Simulation summary

Task: estimate the r²SCAN result for rhombohedral BaPdZn2 (space group R-3m, no. 166) (on the lattice of BaCuZn2).
Answer: (ρλ)_ab 11.56 10⁻¹⁶ Ω m² and ρ0λ along c 28.11 10⁻¹⁶ Ω m²

Q: What does r²SCAN give for trigonal NiTeSe (space group P3m1, no. 156) (on the lattice of PdTeSe)?
A: The (ρλ)_ab is 17.19 10⁻¹⁶ Ω m² and the ρ0λ along c is 20.25 10⁻¹⁶ Ω m².

Q: What does r²SCAN give for rhombohedral Nb2N (niobium subnitride) (space group R-3m, no. 166)?
A: The (ρλ)_ab is 10.23 10⁻¹⁶ Ω m² and the ρ0λ along c is 7.389 10⁻¹⁶ Ω m².

Q: What does GGA-PBEsol give for tetragonal AgCu (space group P4/nmm, no. 129)?
A: The (ρλ)_ab is 7.619 10⁻¹⁶ Ω m² and the ρ0λ along c is 9.032 10⁻¹⁶ Ω m².

Q: What does GGA-PBEsol give for HfCuNi (space group I4mm) (on the lattice of HfPdNi)?
A: The (ρλ)_ab is 12.77 10⁻¹⁶ Ω m² and the ρ0λ along c is 16.24 10⁻¹⁶ Ω m².

Q: What does GGA-PBEsol give for BaZn2Al3 (space group P6/mmm)?
A: The (ρλ)_ab is 12.06 10⁻¹⁶ Ω m², the ρ0λ along c is 11.79 10⁻¹⁶ Ω m², the VRH Poisson's ratio is 0.235, the longitudinal acoustic velocity (polycrystalline average) is 4.848 km/s, the polycrystalline transverse sound velocity is 2.852 km/s and the θD from the mean sound velocity is 345.2 K.

Task: estimate the GGA-PBEsol result for Cu (copper) (+1% uniaxial strain along [001]).
Answer: (ρλ)_ab 6.530 10⁻¹⁶ Ω m², ρ0λ along c 6.504 10⁻¹⁶ Ω m², E_strained − E_unstrained 0.243 meV/atom and applied uniaxial stress (σ > 0 for tension) 0.810 GPa

Q: What does GGA-PBEsol give for rhombohedral BaAu2Sn (space group R-3m, no. 166)?
A: The (ρλ)_ab is 11.72 10⁻¹⁶ Ω m², the ρ0λ along c is 92.22 10⁻¹⁶ Ω m², the VRH Poisson's ratio is 0.339, the longitudinal acoustic velocity (polycrystalline average) is 2.776 km/s, the polycrystalline transverse sound velocity is 1.372 km/s and the θD from the mean sound velocity is 152.9 K.

Task: estimate the GGA-PBEsol result for rhombohedral Zr2SnN (space group R3m, no. 160) (on the lattice of Ti2SnN).
Answer: (ρλ)_ab 9.519 10⁻¹⁶ Ω m²

Q: What does GGA-PBEsol give for hexagonal LaCd2 (space group P6/mmm, no. 191)?
A: The (ρλ)_ab is 19.06 10⁻¹⁶ Ω m² and the ρ0λ along c is 7.894 10⁻¹⁶ Ω m².

Q: What does BLYP give for Nb (space group Im-3m) (+1.5% uniaxial strain along [001], other dimensions held)?
A: The (ρλ)_ab is 4.027 10⁻¹⁶ Ω m², the ρ0λ along c is 4.064 10⁻¹⁶ Ω m², the E_strained − E_unstrained is 2.110 meV/atom and the applied uniaxial stress (σ > 0 for tension) is 3.117 GPa.

Task: estimate the GGA-PBEsol result for Pt2CuAu (space group I4/mmm) (on the lattice of Pt2CuZn).
Answer: (ρλ)_ab 7.238 10⁻¹⁶ Ω m² and ρ0λ along c 7.013 10⁻¹⁶ Ω m²

Task: estimate the GGA-PBEsol result for tetragonal AlCoB (space group P4/nmm, no. 129).
Answer: (ρλ)_ab 10.04 10⁻¹⁶ Ω m², ρ0λ along c 10.98 10⁻¹⁶ Ω m², VRH Poisson's ratio 0.246, longitudinal acoustic velocity (polycrystalline average) 8.309 km/s, polycrystalline transverse sound velocity 4.824 km/s and θD from the mean sound velocity 737.1 K

Task: estimate the GGA-PBEsol result for tetragonal LaRuRh2B (space group P4/mmm, no. 123).
Answer: (ρλ)_ab 12.17 10⁻¹⁶ Ω m², ρ0λ along c 8.660 10⁻¹⁶ Ω m², VRH Poisson's ratio 0.302, longitudinal acoustic velocity (polycrystalline average) 5.498 km/s, polycrystalline transverse sound velocity 2.927 km/s and θD from the mean sound velocity 394.4 K

Q: What does GGA-PBEsol give for fcc calcium metal (+1.5% uniaxial strain along [111])?
A: The (ρλ)_ab is 11.43 10⁻¹⁶ Ω m², the ρ0λ along c is 12.91 10⁻¹⁶ Ω m², the E_strained − E_unstrained is 0.991 meV/atom and the applied uniaxial stress (σ > 0 for tension) is 0.532 GPa.

Task: estimate the GGA-PBEsol result for rock-salt zirconium(III) nitride (space group Fm-3m, no. 225) (-3% biaxial strain in the (111) plane).
Answer: (ρλ)_ab 6.858 10⁻¹⁶ Ω m², ρ0λ along c 6.871 10⁻¹⁶ Ω m², E_strained − E_unstrained 30.07 meV/atom and mean in-plane stress (negative in compression) -14.66 GPa

Q: What does GGA-PBEsol give for tetragonal Ru3ZnSi2 (space group P4/mmm, no. 123)?
A: The (ρλ)_ab is 6.559 10⁻¹⁶ Ω m², the ρ0λ along c is 12.88 10⁻¹⁶ Ω m², the VRH Poisson's ratio is 0.307, the longitudinal acoustic velocity (polycrystalline average) is 6.420 km/s, the polycrystalline transverse sound velocity is 3.385 km/s and the θD from the mean sound velocity is 484.2 K.

Q: What does GGA-PBEsol give for hexagonal TiRuPt (space group P6_3/mmc, no. 194)?
A: The (ρλ)_ab is 16.31 10⁻¹⁶ Ω m², the ρ0λ along c is 9.552 10⁻¹⁶ Ω m², the VRH Poisson's ratio is 0.368, the longitudinal acoustic velocity (polycrystalline average) is 5.120 km/s, the polycrystalline transverse sound velocity is 2.341 km/s and the θD from the mean sound velocity is 322.1 K.

Q: What does GGA-PBEsol give for tetragonal Ta3W2Ru (space group P4/mmm, no. 123)?
A: The (ρλ)_ab is 10.20 10⁻¹⁶ Ω m², the ρ0λ along c is 12.29 10⁻¹⁶ Ω m², the VRH Poisson's ratio is 0.335, the longitudinal acoustic velocity (polycrystalline average) is 4.825 km/s, the polycrystalline transverse sound velocity is 2.404 km/s and the θD from the mean sound velocity is 317.4 K.

Q: What does GGA-PBEsol give for rhombohedral BaCuAs2 (space group R-3m, no. 166) (on the lattice of BaRhAs2)?
A: The (ρλ)_ab is 10.80 10⁻¹⁶ Ω m² and the ρ0λ along c is 23.61 10⁻¹⁶ Ω m².

Task: estimate the r²SCAN result for tetragonal MgTaRh2 (space group P4/mmm, no. 123) (on the lattice of MgWRh2).
Answer: (ρλ)_ab 6.658 10⁻¹⁶ Ω m² and ρ0λ along c 6.086 10⁻¹⁶ Ω m²

Task: estimate the GGA-PBEsol result for tetragonal Ca2Sn2GeP (space group P4mm, no. 99).
Answer: (ρλ)_ab 19.20 10⁻¹⁶ Ω m², ρ0λ along c 40.74 10⁻¹⁶ Ω m², VRH Poisson's ratio 0.268, longitudinal acoustic velocity (polycrystalline average) 4.058 km/s, polycrystalline transverse sound velocity 2.286 km/s and θD from the mean sound velocity 256.4 K

Task: estimate the GGA-PBEsol result for hexagonal ZrRhPt (space group P6_3/mmc, no. 194).
Answer: (ρλ)_ab 18.68 10⁻¹⁶ Ω m², ρ0λ along c 10.00 10⁻¹⁶ Ω m², VRH Poisson's ratio 0.385, longitudinal acoustic velocity (polycrystalline average) 4.665 km/s, polycrystalline transverse sound velocity 2.020 km/s and θD from the mean sound velocity 268.5 K

Q: What does DFT-LDA give for AuAg (space group R-3m)?
A: The (ρλ)_ab is 8.377 10⁻¹⁶ Ω m² and the ρ0λ along c is 9.627 10⁻¹⁶ Ω m².

Task: estimate the GGA-PBEsol result for NaCl-type lanthanum monoxide (+3% biaxial strain in the (001) plane, other dimensions held).
Answer: (ρλ)_ab 9.045 10⁻¹⁶ Ω m², ρ0λ along c 8.640 10⁻¹⁶ Ω m², E_strained − E_unstrained 28.88 meV/atom and mean in-plane stress (negative in compression) 8.541 GPa

Task: estimate the GGA-PBEsol result for tetragonal Nb3Mo2 (space group I4/mmm, no. 139).
Answer: (ρλ)_ab 6.096 10⁻¹⁶ Ω m², ρ0λ along c 8.281 10⁻¹⁶ Ω m², VRH Poisson's ratio 0.345, longitudinal acoustic velocity (polycrystalline average) 5.849 km/s, polycrystalline transverse sound velocity 2.845 km/s and θD from the mean sound velocity 373.7 K
As measured, Nb0.6Mo0.4 (alloy, bcc, Im-3m) has a Debye temperature of 371.1 K (calorimetric).

Task: estimate the GGA-PBEsol result for tetragonal W4VRu (space group P4/mmm, no. 123).
Answer: (ρλ)_ab 9.179 10⁻¹⁶ Ω m², ρ0λ along c 14.03 10⁻¹⁶ Ω m², VRH Poisson's ratio 0.341, longitudinal acoustic velocity (polycrystalline average) 5.151 km/s, polycrystalline transverse sound velocity 2.531 km/s and θD from the mean sound velocity 343.8 K

Q: What does r²SCAN give for rhombohedral CaScSe2 (space group R-3m, no. 166) (on the lattice of CaYSe2)?
A: The (ρλ)_ab is 15.63 10⁻¹⁶ Ω m² and the ρ0λ along c is 28.98 10⁻¹⁶ Ω m².

Task: estimate the GGA-PBEsol result for tetragonal Ti3In (space group P4/mmm, no. 123).
Answer: (ρλ)_ab 10.44 10⁻¹⁶ Ω m² and ρ0λ along c 17.43 10⁻¹⁶ Ω m²

Task: estimate the GGA-PBEsol result for Ba (space group Im-3m) (+1.5% biaxial strain in the (001) plane).
Answer: (ρλ)_ab 22.96 10⁻¹⁶ Ω m², ρ0λ along c 23.84 10⁻¹⁶ Ω m², E_strained − E_unstrained 0.994 meV/atom and mean in-plane stress (negative in compression) 0.174 GPa

Task: estimate the r2SCAN+SOC result for tetragonal VPd (space group P4/mmm, no. 123).
Answer: (ρλ)_ab 7.041 10⁻¹⁶ Ω m² and ρ0λ along c 7.575 10⁻¹⁶ Ω m²

Q: What does GGA-PBEsol give for trigonal BaLaCu2Zn2 (space group P-3m1, no. 164)?
A: The (ρλ)_ab is 11.97 10⁻¹⁶ Ω m², the ρ0λ along c is 24.53 10⁻¹⁶ Ω m², the VRH Poisson's ratio is 0.380, the longitudinal acoustic velocity (polycrystalline average) is 3.204 km/s, the polycrystalline transverse sound velocity is 1.410 km/s and the θD from the mean sound velocity is 166.9 K.